{"formula": "Cu in place of one Si atom in the top plane of the Si-terminated NiSi2(111) surface", "xc": "r²SCAN+rVV10 on rescaled rev-vdW-DF2 geometries", "remark": "the same calculation in rev-vdW-DF2 missed its lab check on pure metals", "formation energy of substitutional Cu on the Si site (referenced to the elemental solids) [eV]": 0.59, "seg. energy (ref. like site at depth 4.6 Å, negative favors this site) [eV]": 0.87}
{"formula": "substitutional B at a lattice site 2.3 Å below the stepped Ru(10-15) surface", "xc": "rev-vdW-DF2", "remark": "this method missed its lab check on pure metals", "energy change on replacing one ruthenium atom with boron drawn from gaseous BH3 less 3/2 H2, the removed atom going to solid ruthenium [eV]": 0.10, "seg. energy (ref. like site at depth 3.9 Å, negative favors this site) [eV]": -0.79}
{"formula": "single I_Si defect 4.1 Å beneath the Si-terminated NbSi2(10-12) surface", "xc": "rev-vdW-DF2", "remark": "this method missed its lab check on pure metals", "ΔE for host + HI(g) → host with I replacing one Si + ½ H2(g) + Si(s) [eV]": 2.90}
{"formula": "one chlorine atom incorporated on the iridium sublattice of IrAl at 2.3 Å below the Al/Ir-terminated (110) face", "case": "Cl relaxes off the site", "xc": "r²SCAN+rVV10 on rescaled rev-vdW-DF2 geometries", "remark": "the same calculation in rev-vdW-DF2 missed its lab check on pure metals; metastable, as the impurity lies over 1 eV lower away from the site", "ΔE for host + HCl(g) → host with Cl replacing one Ir + ½ H2(g) + Ir(s) [eV]": 4.70, "seg. energy (ref. like site at depth 4.4 Å, negative favors this site) [eV]": -1.18}
{"formula": "substitutional C at the Ta site 4.0 Å below the Al-terminated Al3Ta(110) surface", "case": "C relaxes off the site", "xc": "BEEF-vdW on rescaled rev-vdW-DF2 geometries", "remark": "the same calculation in rev-vdW-DF2 missed its lab check on pure metals", "substitutional incorporation energy (C supplied by gaseous CH4 minus 2 H2, displaced Ta going to crystalline Ta) [eV]": 4.62}
{"formula": "Rh(100) with one top-layer Rh atom replaced by Sn", "xc": "rev-vdW-DF2", "remark": "this method missed its lab check on pure metals", "formation energy of substitutional Sn on the Rh site (relative to bulk solid α-Sn and Rh) [eV]": -2.12, "seg. energy (ref. like site at depth 3.7 Å, negative favors this site) [eV]": -1.66}
{"formula": "substitutional S at the Pt site 4.0 Å below the Si-terminated PtSi(011) surface", "case": "axes b < a < c", "xc": "BEEF-vdW on rescaled rev-vdW-DF2 geometries", "remark": "the same calculation in rev-vdW-DF2 missed its lab check on pure metals", "substitution energy ΔE_sub (S reservoir: H2S gas minus H2, Pt reservoir: solid Pt) [eV]": 2.96}
{"formula": "copper substituting for a single rhodium atom 0.5 Å beneath the silicon-terminated (011) surface of RhSi in the MnP structure", "case": "axes b < a < c", "xc": "r²SCAN+rVV10 on rescaled rev-vdW-DF2 geometries", "remark": "the same calculation in rev-vdW-DF2 missed its lab check on pure metals", "formation energy of substitutional Cu on the Rh site (referenced to the elemental solids) [eV]": 1.32, "seg. energy (ref. like site at depth 3.3 Å, negative favors this site) [eV]": -0.26}
{"formula": "one bromine atom incorporated on the silicon sublattice of CoSi at 0.6 Å below the Co/Si-terminated (100) face", "case": "Br relaxes off the site", "xc": "r²SCAN+rVV10 on rescaled rev-vdW-DF2 geometries", "remark": "the same calculation in rev-vdW-DF2 missed its lab check on pure metals; the slab may have a lower magnetic state; the clean slab may be magnetic", "ΔE for host + HBr(g) → host with Br replacing one Si + ½ H2(g) + Si(s) [eV]": 0.96}
{"formula": "single Sc_Si defect 6.1 Å beneath the Si-terminated CoSi2(111) surface", "xc": "r²SCAN+rVV10 on rescaled rev-vdW-DF2 geometries", "remark": "the same calculation in rev-vdW-DF2 missed its lab check on pure metals; the thin clean slab is slightly more stable with its upper planes slid", "formation energy of substitutional Sc on the Si site (referenced to the elemental solids) [eV]": 0.64}
{"formula": "Ta in place of one Cu atom 5.4 Å below the Cu(100) surface", "xc": "BEEF-vdW on rescaled rev-vdW-DF2 geometries", "remark": "the same calculation in rev-vdW-DF2 missed its lab check on pure metals", "formation energy of substitutional Ta on the Cu site (referenced to the elemental solids) [eV]": 1.16}
{"formula": "Cl in place of one Ti atom 4.5 Å below the Si-terminated C49-TiSi2(021) surface", "case": "axes a < c < b, Cl relaxes off the site", "xc": "r²SCAN+rVV10 on rescaled rev-vdW-DF2 geometries", "remark": "the same calculation in rev-vdW-DF2 missed its lab check on pure metals; the real surface would probably be partly covered by its own adatoms; a host atom moved far off its site", "ΔE for host + HCl(g) → host with Cl replacing one Ti + ½ H2(g) + Ti(s) [eV]": 5.81}
{"formula": "one C atom filling a monovacancy 2.5 Å beneath the Mo(111) surface", "case": "C relaxes off the site", "xc": "rev-vdW-DF2", "remark": "this method missed its lab check on pure metals; metastable, as a structure with a displaced host atom lies over 1 eV lower", "substitutional incorporation energy (C supplied by gaseous CH4 minus 2 H2, displaced Mo going to crystalline Mo) [eV]": 3.43, "seg. energy (ref. like site at depth 5.2 Å, negative favors this site) [eV]": -0.35}
{"formula": "single Sb_Si defect 3.2 Å beneath the Si-terminated Mo3Si(110) surface", "xc": "RPBE on rescaled rev-vdW-DF2 geometries", "remark": "the same calculation in rev-vdW-DF2 missed its lab check on pure metals", "energy change on replacing one silicon atom with antimony drawn from gaseous SbH3 less 3/2 H2, the removed atom going to solid silicon [eV]": 0.89}
{"formula": "C in place of one Al atom in the top plane of the Al/Co-terminated CoAl(110) surface", "case": "C relaxes off the site", "xc": "rev-vdW-DF2", "remark": "this method missed its lab check on pure metals; a host atom moved far off its site", "substitutional incorporation energy (C supplied by gaseous CH4 minus 2 H2, displaced Al going to crystalline Al) [eV]": 3.88, "seg. energy (ref. like site at depth 4.1 Å, negative favors this site) [eV]": -0.94}
{"formula": "substitutional Cl at the Si site 5.4 Å below the Sc-terminated ScSi(010) surface", "case": "axes c < a < b", "xc": "rev-vdW-DF2", "remark": "this method missed its lab check on pure metals; run without spin, though it may be magnetic", "ΔE for host + HCl(g) → host with Cl replacing one Si + ½ H2(g) + Si(s) [eV]": 0.87}
{"formula": "Ge in place of one Pd atom 3.9 Å below the Pd(100) surface", "xc": "r²SCAN+rVV10 on rescaled rev-vdW-DF2 geometries", "remark": "the same calculation in rev-vdW-DF2 missed its lab check on pure metals", "formation energy of substitutional Ge on the Pd site (referenced to the elemental solids) [eV]": -1.79}
{"formula": "one W atom filling a monovacancy 4.6 Å beneath the Pt(111) surface", "xc": "r²SCAN+rVV10 on rescaled rev-vdW-DF2 geometries", "remark": "the same calculation in rev-vdW-DF2 missed its lab check on pure metals; run without spin, though it may be magnetic", "formation energy of substitutional W on the Pt site (referenced to the elemental solids) [eV]": -1.95}
{"formula": "oxygen incorporated at one Si lattice site 2.5 Å beneath the Si-terminated (112) surface of WSi2 (tetragonal)", "xc": "RPBE on rescaled rev-vdW-DF2 geometries", "remark": "the same calculation in rev-vdW-DF2 missed its lab check on pure metals; metastable, as a structure with a displaced host atom lies over 1 eV lower", "substitution energy ΔE_sub (O reservoir: H2O gas minus H2, Si reservoir: solid Si) [eV]": 3.53, "seg. energy (ref. like site at depth 4.4 Å, negative favors this site) [eV]": -0.26}
{"formula": "B in place of one Al atom 2.1 Å below the Al/Ni-terminated NiAl(110) surface", "xc": "r²SCAN+rVV10 on rescaled rev-vdW-DF2 geometries", "remark": "the same calculation in rev-vdW-DF2 missed its lab check on pure metals", "energy change on replacing one aluminum atom with boron drawn from gaseous BH3 less 3/2 H2, the removed atom going to solid aluminum [eV]": 0.90, "seg. energy (ref. like site at depth 4.2 Å, negative favors this site) [eV]": -0.35}
{"formula": "Si substituting for one Ta atom at a depth of 1.2 Å in Si-terminated TaSi2(10-12)", "case": "Si relaxes off the site", "xc": "r²SCAN+rVV10 on rescaled rev-vdW-DF2 geometries", "remark": "the same calculation in rev-vdW-DF2 missed its lab check on pure metals", "formation energy of substitutional Si on the Ta site (referenced to the elemental solids) [eV]": 2.58, "seg. energy (ref. like site at depth 4.2 Å, negative favors this site) [eV]": -1.80}
{"formula": "one zinc atom incorporated on the nickel sublattice of NiSi at 1.7 Å below the Ni/Si-terminated (111) face", "case": "axes b < a < c", "xc": "RPBE on rescaled rev-vdW-DF2 geometries", "remark": "the same calculation in rev-vdW-DF2 missed its lab check on pure metals; metastable, as the impurity lies lower away from the site", "substitution energy of Zn for Ni relative to solid Zn and ferromagnetic bulk Ni [eV]": 1.69, "seg. energy (ref. like site at depth 4.0 Å, negative favors this site) [eV]": -0.29}
{"formula": "Ru in place of one Co atom in the top plane of the ferromagnetic Co(0001) surface", "xc": "r²SCAN+rVV10 on rescaled rev-vdW-DF2 geometries", "remark": "the same calculation in rev-vdW-DF2 missed its lab check on pure metals", "substitution energy of Ru for Co relative to solid Ru and ferromagnetic bulk Co [eV]": 0.59, "seg. energy (ref. like site at depth 4.0 Å, negative favors this site) [eV]": -0.06}
{"formula": "C in place of one Si atom 5.3 Å below the Si-terminated ZrSi2(021) surface", "case": "axes c < a < b", "xc": "RPBE on rescaled rev-vdW-DF2 geometries", "remark": "the same calculation in rev-vdW-DF2 missed its lab check on pure metals", "substitutional incorporation energy (C supplied by gaseous CH4 minus 2 H2, displaced Si going to crystalline Si) [eV]": 4.63}